hybrid DFT (HSE06) run on monoclinic HfO2 (space group P21/c), Fe on Hf's site, net spin 5 μB at charge +1 and 4 μB at charge 0 (remark: the spin is unsure; such energies were too low in their lab check) finished: vertical emission energy for radiative electron capture at charge state +1 = 3.79 eV